Calculated properties

At the DFT-r2SCAN level, Mg<sub>2</sub>Rh<sub>3</sub>In [No. 164] shows a magnetic moment of 0.0 μ_B/atom.